monoclinic HfO2 in P21/c, Nb on Hf's site next to interstitial N, charge +1, spin 1/2, about C1 symmetry, nucleus: O with 1 Nb at 1.98 Å and 2 Hf at 2.10 to 2.14 Å, 2.9 Å from the atom with the most spin by r2SCAN on HSE06 geometries (remark: this charge is never the stable one) => spin density integrated over the atom's Voronoi cell 0.013 electrons
4H-carborundum, Sc_Si-P_C associate, 4H polytype, charge +1, spin 1/2, on the quasi-cubic site of C and the quasi-cubic site of Si, about Cs symmetry, nucleus: Si with 4 C at 1.86 to 1.88 Å, 1.86 Å from the atom with the most spin, mean of 2 alike by HSE => spin density integrated over the atom's Voronoi cell 0.000 electrons, s-orbital spin population in the atom's PAW sphere -0.003 electrons, p contribution to the site's PAW-sphere spin magnetisation -0.007 electrons, Nd↑ − Nd↓ in the atom's PAW sphere 0.009 electrons